An O atom (neighbours Ga at 1.86 Å (which has 5 O), Zn at 1.88 Å (5 O), In at 2.10 Å (6 O), Zn at 2.15 Å (5 O)) in amorphous InGaZnO4 (cooled at 3 K/ps) (defect-free, quenched sample 3, 1 eV broadening, energy scale calibrated to ZnO's measured peak) was studied in LAK with a full core hole on r²SCAN geometries (remark: not checked against measurements; a learned potential made the glass), where its cross section at the 1st of 3 maxima in the O K-edge NEXAFS spectrum equals 0.85 Mb, its σ_abs at O K-edge peak 2 of 3 equals 0.78 Mb and its O K-edge NEXAFS cross section at the 3rd of 3 maxima equals 0.94 Mb.
Within LAK with a full core hole on r²SCAN geometries, an O atom (neighbours Ga at 1.90 Å (which has 5 O), Zn at 2.00 Å (4 O), In at 2.22 Å (5 O), In at 2.30 Å (5 O)) in amorphous In-Ga-Zn oxide (In:Ga:Zn = 5:1:3) (defect-free, quenched sample 3, 1 eV broadening, energy scale calibrated to ZnO's measured peak) (remark: not checked against measurements; a learned potential made the glass) is found to have a cross section at the 1st of 2 maxima in the O K-edge NEXAFS spectrum of 1.29 Mb and a σ_abs at O K-edge peak 2 of 2 of 0.76 Mb.
An O atom (of a hydroxyl; neighbours Ga at 1.88 Å (which has 4 O), Zn at 2.05 Å (5 O), Zn at 2.24 Å (5 O); H at 1.010 Å; 1.01 Å from the defect) at interstitial H (charge +1; as a hydroxyl; nearest metals Zn at 2.3 Å, Ga at 2.4 Å, Ga at 2.7 Å, Zn at 2.8 Å and Zn at 3.2 Å) in amorphous InGaZnO_x (In/Ga/Zn molar ratio 1/1/4) (1 eV broadening, energy scale calibrated to ZnO's measured peak) was studied in LAK with a full core hole on r²SCAN geometries (remark: not checked against measurements; a learned potential made the glass; includes a lasting rearrangement of the glass), where its cross section at the 1st of 2 maxima in the O K-edge NEXAFS spectrum equals 1.18 Mb and its σ_abs at O K-edge peak 2 of 2 equals 1.42 Mb.
An O atom (neighbours Zn at 2.08 Å (which has 4 O), In at 2.09 Å (6 O), In at 2.11 Å (5 O), In at 2.21 Å (6 O)) in amorphous In-Ga-Zn oxide (In:Ga:Zn = 4:1:1) (defect-free, quenched sample 3, 1 eV broadening, energy scale calibrated to ZnO's measured peak) was studied in r²SCAN with a full core hole (remark: not checked against measurements; a learned potential made the glass), where its cross section at the 1st of 2 maxima in the O K-edge NEXAFS spectrum equals 1.28 Mb and its σ_abs at O K-edge peak 2 of 2 equals 0.78 Mb.
Within r²SCAN with a full core hole, an O atom (neighbours In at 2.07 Å (which has 5 O), In at 2.15 Å (6 O), In at 2.17 Å (5 O)) in amorphous InGaZnO_x (In/Ga/Zn molar ratio 2/1/1) (defect-free, quenched sample 2, 1 eV broadening, energy scale calibrated to ZnO's measured peak) (remark: not checked against measurements; a learned potential made the glass) is found to have a cross section at the 1st of 3 maxima in the O K-edge NEXAFS spectrum of 0.91 Mb, a σ_abs at O K-edge peak 2 of 3 of 0.81 Mb and an O K-edge NEXAFS cross section at the 3rd of 3 maxima of 0.40 Mb.
Within LAK with a full core hole on r²SCAN geometries, an O atom (of a hydroxyl; neighbours Zn at 2.10 Å (which has 4 O), In at 2.25 Å (6 O), In at 2.32 Å (6 O); H at 0.973 Å; 0.97 Å from the defect) at interstitial H (charge +1; as a hydroxyl; nearest metals Zn at 2.3 Å, Zn at 2.5 Å, In at 2.5 Å, In at 2.7 Å and In at 2.9 Å) in amorphous In-Ga-Zn oxide (In:Ga:Zn = 5:1:6) (1 eV broadening, energy scale calibrated to ZnO's measured peak) (remark: not checked against measurements; a learned potential made the glass) is found to have a cross section at the 1st of 2 maxima in the O K-edge NEXAFS spectrum of 1.34 Mb and a σ_abs at O K-edge peak 2 of 2 of 1.10 Mb.
Within r²SCAN with half a core hole, an O atom (neighbours Ga at 1.82 Å (which has 4 O), Ga at 1.84 Å (5 O), Ga at 1.85 Å (4 O)) in amorphous Ga2O3 (defect-free, quenched sample 1, 1 eV broadening, energy scale calibrated to ZnO's measured peak) (remark: not checked against measurements; a learned potential made the glass) is found to have a cross section at the 1st of 3 maxima in the O K-edge NEXAFS spectrum of 1.47 Mb, a σ_abs at O K-edge peak 2 of 3 of 1.28 Mb and an O K-edge NEXAFS cross section at the 3rd of 3 maxima of 0.47 Mb.
An O atom (of a hydroxyl; neighbours In at 2.07 Å (which has 4 O), In at 2.18 Å (5 O); H at 0.981 Å; 0.98 Å from the defect) at interstitial H (charge +1; as a hydroxyl; nearest metals In at 2.6 Å, In at 2.7 Å, Ga at 2.8 Å, In at 2.8 Å and Ga at 2.9 Å) in indium gallium oxide (amorphous, 1 In per 1 Ga) (1 eV broadening, energy scale calibrated to ZnO's measured peak) was studied in r²SCAN with a full core hole (remark: not checked against measurements; a learned potential made the glass), where its cross section at the 1st of 2 maxima in the O K-edge NEXAFS spectrum equals 0.61 Mb and its σ_abs at O K-edge peak 2 of 2 equals 1.34 Mb.